r²SCAN+rVV10 gives La3NiAu3 (R-3, No. 148) a ΔH_f of -0.71 eV atom⁻¹. HSE gives Sc(TeO3)F (Pnna, No. 52) a theoretical min. direct gap of 4.76 eV. r²SCAN gives Ta3Sn (Pm-3n, No. 223) a transport spin polarisation P_t (negative for minority spin) of 0.00 %, a ħω_p (minimum over directions) of 3.92 eV, a free-carrier plasma frequency along the direction where it is highest of 3.92 eV, a ρλ of 10.9 10⁻¹⁶ Ω m², a ρ × λ (best axis) of 10.9 10⁻¹⁶ Ω m² and a (ρλ)_max (worst axis) of 10.9 10⁻¹⁶ Ω m². r²SCAN+rVV10 gives laitakarite (Bi4Se3) a shear modulus of 20 GPa and a modulus of elasticity of 51 GPa.